DFT results

Calculations on a neutral N vacancy in C10H14Cl4CoN4 in C2/c (site 8f at 0.17 0.38 0.96, N-rich) with r²SCAN+rVV10 yield an E$_{f}$ (unrelaxed) of 8.43 eV and a total moment difference (final − initial) of -1 μB. With HSE06, we obtain for Sn on Si's site in beta-Si3N4 in P63/m (remark: further charges may be stable) a (0/2-) transition level above the valence band of 4.33 eV and a (0/2-) transition level below the conduction band of 1.44 eV. With r²SCAN with HSE06 band edges, we obtain for the point defect Zr$_\text{Ba}$ in rhombohedral barium zirconate in R$\bar{3}$c (at the chemical potential limit most favorable to the defect) (remark: further charges may be stable) a formation energy (charge +2, Fermi level at VBM) of -5.54 eV, a formation energy (charge +1, Fermi level at VBM) of -1.82 eV and a formation energy (charge -2, Fermi level at VBM) of 12.77 eV. Calculations on monoclinic Cu2 Hg1 S2 Se2 Sn1 (110) in C2 (top layer S, then Cu) with r2SCAN yield a WF of 6.06 eV.